- non-crystalline In-Ga oxide of metal composition In:Ga = 1:1, Ga atom (bonded to 6 O; 3.30 Å from the defect) at an O vacancy holding two H (charge +2; as one H on metal and a hydroxyl; the missing O was bonded to 1 In and 2 Ga; nearest metals Ga at 1.6 Å, In at 2.1 Å, Ga at 2.7 Å, Ga at 3.0 Å and In at 3.2 Å): LAK on r2SCAN geometries (remark: such values missed their lab check; a learned potential made the glass) ⁷¹Ga C_Q -13.8 MHz
- surface reaction TaBr* + H* → Ta* + HBr* on the Si-terminated TaSi2(10-12) surface: harmonic transition-state theory on r2SCAN+rVV10//rev-vdW-DF2 (remark: the same calculation in rev-vdW-DF2 missed its lab check on barriers; the saddle is mainly another motion than the bond's breaking) log10 of the forward rate constant in site⁻¹ s⁻¹ at 200 °C and unit coverages -18.3, log10 of the forward rate constant in site⁻¹ s⁻¹ at 300 °C and unit coverages -12.6, log10 of the forward rate constant in site⁻¹ s⁻¹ at 400 °C and unit coverages -8.6, log10 of the reverse rate constant in s⁻¹ at 300 °C, per site at unit coverages 12.8
- zincblende GaP, point defect H_P, neutral, H relaxed off the site, like an interstitial beside a vacancy, 1e20 defects/cm³: HSE06 (partly with r2SCAN force constants) + T-matrix and Boltzmann transport (remark: the same calculation in r2SCAN missed its lab check) average defect scattering rate of 0.5 THz phonons from the force-constant difference alone 0.040 ns⁻¹, average defect scattering rate of 1 THz phonons from the force-constant difference alone 0.84 ns⁻¹, average defect scattering rate of 1.5 THz phonons from the force-constant difference alone 8.3 ns⁻¹, average defect scattering rate of 2 THz phonons from the force-constant difference alone 110 ns⁻¹, average defect scattering rate of 3 THz phonons from the force-constant difference alone 85 ns⁻¹
- NH2/NH-terminated β-Si3N4(0001) (6.0 NH2 nm⁻², 6.0 NH nm⁻²), band of the bend of NH bonded to two Si (one mode per cell) at the reacting site after the step N-H* + Hf(OMe)4 → N-Hf(OMe)3* + MeOH, 1.5 nm² cell: rev-vdW-DF2 (remark: such values missed their lab check in r2SCAN+rVV10; the product may have lower forms) ω_harm 1132 cm⁻¹
- CH2NH2* decomposition to CH2* and NH2* over the Si-terminated (210) facet of TiSi (lattice parameters ordered b < c < a): r2SCAN+rVV10//rev-vdW-DF2 (remark: not checked against measurements) reaction energy for separately adsorbed reactants and products -0.63 eV
- wurtzite BeO in P63mc, C on Be's site, charge +2, no free-carrier scattering, 1e20 defects/cm³, averaged over directions: HSE06 (partly with r2SCAN force constants) + T-matrix and Boltzmann transport (remark: the same calculation in r2SCAN missed its lab check on dopants that give free carriers; the defect's scattering is probably a little low) lattice contribution to the thermal conductivity at 200 K 338 W/(m·K), lattice contribution to the thermal conductivity at 400 K 140 W/(m·K), lattice contribution to the thermal conductivity at 600 K 97.8 W/(m·K)
- the gas-phase dissociative electron attachment e⁻ + MoCp(NH2)2 → Mo(NH2)2 + Cp⁻: PBE0-D3(BJ)//ωB97X-D3(BJ) (remark: not checked against measurements; a ground state's spin is unsure) 0 K thermochemical threshold energy 1.60 eV
- monoclinic (P21/c) HfO2 with Al on 12.5% of the cation sites and compensating vacancies on 3.12% of the O sites, with the dopants filling adjacent cation planes in turn, normal to the polar phase's a axis, stress-free, Hf28Al4O62 cell: HSE06 on r2SCAN+rVV10 geometries (remark: not checked against measurements) computed energy band gap (counting any defect levels) 5.66 eV
- AlClF2 adsorbed on Al-terminated γ-TiAl(110): rev-vdW-DF2 (remark: this method missed its lab check) adsorption energy, with more negative values meaning stronger binding -2.21 eV, E_form using solid Al and HCl, HF and H2 gases as references -5.70 eV
- single V adatom on a free-standing pristine InSe monolayer: RPBE on r2SCAN+rVV10 geometries (remark: not checked against measurements; the highest hop lies on one face, not in the crossing) penetration barrier through the sheet from the most stable site 1.28 eV
- gaseous RuCl3: ωB97M(2)//PBE0-D3(BJ) energy of the sextet relative to the quartet 42.1 kJ/mol, energy of the doublet relative to the quartet 35.3 kJ/mol
- (111)-oriented germanium in which every top surface atom carries one H atom, etch step (*Ge)3GeH + H2O(g) → (*Ge)2GeH(OH) + *GeH (H2O breaking the Ge-Ge back bond), 1.25 nm² cell: HSE06-D3(BJ)//r2SCAN+rVV10 with a ωB97M-V cluster correction (remark: not checked against measurements) initial-state adsorption energy Ead (negative for binding) -0.11 eV, E_rxn (product minus isolated reactants) 0.94 eV